Calculated properties

Mg2Au8Al (space group Immm) / r²SCAN / N(EF) 0.27 per eV per atom
SrAgAlGe2 (space group I-4m2) / r²SCAN / E_f -0.36 eV atom⁻¹
LaPd4Ga2Al (space group R-3m) / r²SCAN / PDOS(EF) of lanthanum 5d orbitals per eV per atom of La 0.86 / PDOS(EF) of lanthanum 4f orbitals per eV per atom of La 0.084 / PDOS(EF) of palladium 4d orbitals per eV per atom of Pd 0.24 / PDOS(EF) of gallium 4s orbitals per eV per atom of Ga 0.073 / PDOS(EF) of gallium 4p orbitals per eV per atom of Ga 0.51 / PDOS(EF) of aluminum 3p orbitals per eV per atom of Al 0.31
Tl2MnBr3Cl (space group Immm) / r2SCAN+U+rVV10 / average volume per atom 30.5 Å³/atom